Simulation summary

* interstitial O near the interface of amorphous ZrO2 on amorphous Al2O3, 1.5 Å into the amorphous Al2O3 from interface 1, bonded to 1 Al + 3 Zr at charge +2, bonded to 3 Al + 1 Zr at charge -2: TASK (remark: one site in one model; the glass itself may hold the carrier; includes a wider rearrangement of the stack; not converged with the cell's size; the same calculation in HSE06 missed its lab check) transition level above valence band of amorphous ZrO2 (0/-2) 0.60 eV
* V_O + H near the interface of a-ZrO2 on a-SiO2, 0.3 Å into the amorphous ZrO2 from interface 1: DFT (r2SCAN) (remark: one site in one model; the glass itself may hold the carrier; includes a wider rearrangement of the stack; its depth differs with its charge; the same calculation in HSE06 missed its lab check) transition level above valence band of amorphous ZrO2 (+1/-1) 3.25 eV